First-principles data

According to DFT-HSE06, V_O + Cl near the Al2O3/In0.5Ga0.5As(001) interface with cation termination (0.1 Å into the In0.5Ga0.5As from interface 1, its upper cation-terminated (001) face against Al2O3) (remark: one site in one model; shallow levels aren't counted; includes a wider rearrangement of the stack) has a stable charge state for E_F from E_V to E_C in In0.5Ga0.5As of 1 e.
At the DFT-r2SCAN level, V_P close to the coherent In0.5Ga0.5As/InP(001) heterointerface, In0.5Ga0.5As strained to InP (depth 8.2 Å in InP from interface 1, 4 In nearest neighbours) (remark: one site in one model; shallow levels aren't counted) shows a stable charge state for E_F from E_V to E_C in In0.5Ga0.5As of 1 e.